Computed values

polar Pca2₁ HfO2 with cation-site La and anion-site F fractions of 12.5% and 6.25% respectively, 0 GPa, Hf28La4O60F4 quasirandom supercell, single configuration by r²SCAN+rVV10 → average first-shell bond length of F 2.204 Å